Simulation summary

1. Hf2CN4 [#164], -2% [0001] uniaxial strain: PBEsol energy relative to the unstrained cell 4.299 meV/atom, uniaxial stress, positive in tension -5.424 GPa
2. Al2InGaAsSb3 [Amm2]: r2SCAN density 4.846 g/cm³, mean distance to the nearest neighbour 2.622 Å, lattice constant a 4.351 Å, lattice constant b 8.707 Å, lattice constant c 12.28 Å, mean distance from the As site to its 4 nearest neighbours 2.577 Å